DFT results

monoclinic hafnium dioxide (space group P21/c, No. 14), Ir-on-Hf substitution, M_tot = 1 μ_B at q = 0, M_tot = 0 μ_B at q = -1; HSE06 hybrid DFT (remark: such values missed their lab check); reorganization energy in charge state 0, from the optimized geometry of charge state -1 0.85 eV; S (q = 0, from the q = -1 geometry) 18; effective vibrational quantum ħΩ at charge 0 along the generalized coordinate Q between charge states 0 and -1 39 meV; reorganization energy in charge state -1, from the optimized geometry of charge state 0 0.88 eV; S (q = -1, from the q = 0 geometry) 19; effective vibrational quantum ħΩ at charge -1 along the generalized coordinate Q between charge states 0 and -1 38 meV